[TASK] Ge dangling bond back-bonded to three Ge atoms near the GeO2/Ge(111) interface, 0.8 Å into the Ge from interface 2 (remark: one site in one model; one charge is only metastable; the same calculation in HSE06 failed its lab check on Si and SiC): transition level above valence band of Ge (+1/0) = -0.49 eV